Calculated properties

When Na4CaFe3P4O16 (P21/c) is calculated with a learned potential, harmonic, on a structure that the potential relaxed and DFT didn't, the lowest zone-center optical phonon frequency (MLIP, imaginary shown as negative) is 86 cm^-1, the MLIP highest zone-center phonon frequency without the non-analytical correction is 1179 cm^-1, the lowest cell-doubling zone-boundary phonon frequency (MLIP, imaginary modes shown as negative) is 57 cm^-1, the wavenumber of the largest imaginary mode from a machine-learned force field (written as negative, 0 if absent) is 0 cm^-1, the MLIP maximum phonon frequency is 1185 cm^-1 and the mean phonon frequency ⟨ω⟩ (MLIP) is 438 cm^-1.

We ran a learned potential, harmonic, on a structure that the potential relaxed and DFT didn't on tetragonal ZnGa4 (I4/mmm) and found that its lowest zone-center optical phonon frequency (MLIP, imaginary shown as negative) is 6 cm^-1, its MLIP highest zone-center phonon frequency without the non-analytical correction is 187 cm^-1, its lowest cell-doubling zone-boundary phonon frequency (MLIP, imaginary modes shown as negative) is 3 cm^-1, its wavenumber of the largest imaginary mode from a machine-learned force field (written as negative, 0 if absent) is 0 cm^-1, its MLIP maximum phonon frequency is 194 cm^-1 and its mean phonon frequency ⟨ω⟩ (MLIP) is 103 cm^-1.

When monoclinic TiWO5 (C2) is calculated with a learned potential, harmonic, on a structure that the potential relaxed and DFT didn't, the lowest zone-center optical phonon frequency (MLIP, imaginary shown as negative) is 46 cm^-1, the MLIP highest zone-center phonon frequency without the non-analytical correction is 1040 cm^-1, the lowest cell-doubling zone-boundary phonon frequency (MLIP, imaginary modes shown as negative) is -41 cm^-1, the wavenumber of the largest imaginary mode from a machine-learned force field (written as negative, 0 if absent) is -41 cm^-1 and the MLIP maximum phonon frequency is 1115 cm^-1.

When Ni2P2O7 (Fdd2) is calculated with a learned potential, harmonic, on a structure that the potential relaxed and DFT didn't, the lowest zone-center optical phonon frequency (MLIP, imaginary shown as negative) is 39 cm^-1, the MLIP highest zone-center phonon frequency without the non-analytical correction is 1192 cm^-1, the lowest cell-doubling zone-boundary phonon frequency (MLIP, imaginary modes shown as negative) is 41 cm^-1 and the MLIP maximum phonon frequency is 1248 cm^-1.

When rhombohedral LiZn3 (R-3c) is calculated with a learned potential, harmonic, on a structure that the potential relaxed and DFT didn't, the lowest zone-center optical phonon frequency (MLIP, imaginary shown as negative) is -74 cm^-1, the MLIP highest zone-center phonon frequency without the non-analytical correction is 397 cm^-1, the lowest cell-doubling zone-boundary phonon frequency (MLIP, imaginary modes shown as negative) is -43 cm^-1, the wavenumber of the largest imaginary mode from a machine-learned force field (written as negative, 0 if absent) is -74 cm^-1 and the MLIP maximum phonon frequency is 404 cm^-1.

We ran a learned potential, harmonic, on a structure that the potential relaxed and DFT didn't on La2BiAl3O9 (Cc) and found that its lowest zone-center optical phonon frequency (MLIP, imaginary shown as negative) is -16 cm^-1, its MLIP highest zone-center phonon frequency without the non-analytical correction is 784 cm^-1, its lowest cell-doubling zone-boundary phonon frequency (MLIP, imaginary modes shown as negative) is 44 cm^-1 and its MLIP maximum phonon frequency is 786 cm^-1.

When Na9CoGe6O18 (R-3) is calculated with a learned potential, harmonic, on a structure that the potential relaxed and DFT didn't, the lowest zone-center optical phonon frequency (MLIP, imaginary shown as negative) is -107 cm^-1, the MLIP highest zone-center phonon frequency without the non-analytical correction is 918 cm^-1, the lowest cell-doubling zone-boundary phonon frequency (MLIP, imaginary modes shown as negative) is -110 cm^-1, the wavenumber of the largest imaginary mode from a machine-learned force field (written as negative, 0 if absent) is -110 cm^-1 and the MLIP maximum phonon frequency is 941 cm^-1.

We ran a learned potential, harmonic, on a structure that the potential relaxed and DFT didn't on orthorhombic Ba2LaGaTe2Se3 (Ima2) and found that its lowest zone-center optical phonon frequency (MLIP, imaginary shown as negative) is 27 cm^-1, its MLIP highest zone-center phonon frequency without the non-analytical correction is 264 cm^-1, its lowest cell-doubling zone-boundary phonon frequency (MLIP, imaginary modes shown as negative) is -18 cm^-1, its wavenumber of the largest imaginary mode from a machine-learned force field (written as negative, 0 if absent) is -18 cm^-1 and its MLIP maximum phonon frequency is 282 cm^-1.

When tetragonal K2Na2Ta3WO12 (P-4m2) is calculated with a learned potential, harmonic, on a structure that the potential relaxed and DFT didn't, the lowest zone-center optical phonon frequency (MLIP, imaginary shown as negative) is -38 cm^-1, the MLIP highest zone-center phonon frequency without the non-analytical correction is 961 cm^-1, the lowest cell-doubling zone-boundary phonon frequency (MLIP, imaginary modes shown as negative) is -41 cm^-1, the wavenumber of the largest imaginary mode from a machine-learned force field (written as negative, 0 if absent) is -41 cm^-1 and the MLIP maximum phonon frequency is 961 cm^-1.

When orthorhombic Ca6Se3F8 (Pmm2) is calculated with a learned potential, harmonic, on a structure that the potential relaxed and DFT didn't, the lowest zone-center optical phonon frequency (MLIP, imaginary shown as negative) is 49 cm^-1, the MLIP highest zone-center phonon frequency without the non-analytical correction is 428 cm^-1, the lowest cell-doubling zone-boundary phonon frequency (MLIP, imaginary modes shown as negative) is 23 cm^-1, the wavenumber of the largest imaginary mode from a machine-learned force field (written as negative, 0 if absent) is 0 cm^-1, the MLIP maximum phonon frequency is 444 cm^-1 and the mean phonon frequency ⟨ω⟩ (MLIP) is 221 cm^-1.

When monoclinic Cr3Zr2Ge4Ta3N16 (P2) is calculated with a learned potential, harmonic, on a structure that the potential relaxed and DFT didn't, the lowest zone-center optical phonon frequency (MLIP, imaginary shown as negative) is 40 cm^-1, the MLIP highest zone-center phonon frequency without the non-analytical correction is 838 cm^-1, the lowest cell-doubling zone-boundary phonon frequency (MLIP, imaginary modes shown as negative) is -10 cm^-1, the wavenumber of the largest imaginary mode from a machine-learned force field (written as negative, 0 if absent) is -10 cm^-1 and the MLIP maximum phonon frequency is 838 cm^-1.

We ran a learned potential, harmonic, on a structure that the potential relaxed and DFT didn't on La5Bi3Al8O24 (R3) and found that its lowest zone-center optical phonon frequency (MLIP, imaginary shown as negative) is 39 cm^-1, its MLIP highest zone-center phonon frequency without the non-analytical correction is 777 cm^-1, its lowest cell-doubling zone-boundary phonon frequency (MLIP, imaginary modes shown as negative) is 45 cm^-1, its wavenumber of the largest imaginary mode from a machine-learned force field (written as negative, 0 if absent) is 0 cm^-1, its MLIP maximum phonon frequency is 779 cm^-1 and its mean phonon frequency ⟨ω⟩ (MLIP) is 377 cm^-1.